First-principles data

RbNa2AuO2 (Pnnm), (001) surface, 10.1 Å film; r²SCAN+SOC (remark: doubtful: it includes the strain energy of another functional's geometry); specific surface energy: 0.65 J m⁻²
PtCoLa2O6(010) (P21/c), 11.6 Å slab; HISS; net magnetic moment μ: 0.30 Bohr magnetons per atom
Al2InP3 (R3); DFT-HSE06; lattice parameter a: 13.72 angstrom; unit cell dimension c: 19.53 angstrom
Ra2NaO6At (Fm-3m), neutral vacancy on the O sublattice (V_{O}), pure-element reservoirs, 30-atom supercell; DFT-PBEsol (remark: doubtful: the cell isn't fully relaxed); formation energy E_f: 1.84 eV
Fe2La3N3P2(100) (I4/mmm), 5.6 Å slab; DFT-PBEsol (remark: doubtful: the cells may differ in a second way, such as a distortion that only some of them made, so their differences needn't come from the stated change); specific surface energy: 1.93 J m⁻²
Rb4SSe (R-3m); DFT-r2SCAN; CBM effective mass: 0.34 m_0
Ga4InAlTe3S3 (Cm); HSE12s; theoretical energy gap: 1.98 eV
ordered Sc0.4In0.6N (R3m); AM05; theoretical largest Eg near the Fermi energy: 0.863 eV; theoretical gap between the highest occupied and lowest unoccupied levels: 0.863 eV